Calculated properties

yttrium aluminum nitride (Y3AlN) (space group #221), (111) facet, top layer a half layer of N, then Y3Al | DFT (r2SCAN) | WF 3.9 eV
Y4PdAg2Ga (space group R-3m), (0001) surface, ending in half a plane of Pd over Y | DFT (r2SCAN) | WF 2.9 eV